Hg8SeS3Te4 [C2] / DFT-r2SCAN / mean atomic volume: 31 A^3/atom